amorphous SiO2 with 4.1 OH per 100 Å² of surface, tetrakis(dimethylamido)hafnium adsorbed on a full inhibitor layer of butyltrihydroxysilane (bound by Si(nBu)(OH)3 + H* → SiC4H11O2* + H2O; 2.8 per nm²), less one molecule per cell,, 1.45 nm² cell | optB88-vdW//r2SCAN+rVV10 (remark: not checked against measurements; a better pose may have been missed; one patch of a glass that a learned potential made; the slab has a lower form) | molecular adsorption energy, E(surface + molecule) − E(surface) − E(molecule): -1.26 eV